First-principles data

Q: What does r²SCAN give for the 11 non-hydroxyl O atoms (those within 4 Å of the defect) at interstitial H (charge +1; as a hydroxyl; nearest metals Ga at 2.2 Å, Ga at 2.4 Å, Zn at 2.5 Å, Zn at 2.7 Å and Zn at 2.9 Å) in amorphous gallium-zinc oxide (1:2 Ga:Zn) (remark: not checked against measurements; a learned potential made the glass; without the cell's charged background, about 0.2 eV higher per unit of positive charge)?
A: The mean initial-state O 1s binding-energy shift (relative to the same atoms without the defect) is 0.20 eV.

Task: estimate the r²SCAN result for the 11 O atoms (those within 4 Å of the defect) at an O vacancy (charge 0; the missing O was bonded to 4 Zn; nearest metals Zn at 1.4 Å, Zn at 1.6 Å, Zn at 1.7 Å, Zn at 2.3 Å and Zn at 3.1 Å) in amorphous indium-zinc oxide (1:2 In:Zn) (remark: not checked against measurements; a learned potential made the glass).
Answer: mean initial-state O 1s binding-energy shift (relative to the same atoms without the defect) 0.07 eV